First-principles data

gas-phase dissociation ZnEt(NHtBu) → Zn(NHtBu) + C2H5 by B2GP-PLYP-D3(BJ)//ωB97X-D3(BJ) (remark: not checked against measurements) => bond cleavage energy at 0 K 2.93 eV
RuCl(CO) + Cl channel of gas-phase RuCl₂(CO) dissociation by r2SCAN-D4//ωB97X-D3(BJ) (remark: not checked against measurements; a ground state's spin is unsure) => bond cleavage energy at 0 K 3.65 eV
gas-phase dissociation MoCpH(CO)3 → MoH(CO)3 + Cp by ωB97M-V//ωB97X-D3(BJ) (remark: not checked against measurements) => bond cleavage energy at 0 K 5.03 eV
gas-phase dissociation C3H6 → allyl + H, parent molecule: propene, allyl: allyl radical by PBE0-D3(BJ)//ωB97X-D3(BJ) (remark: not checked against measurements) => bond cleavage energy at 0 K 3.53 eV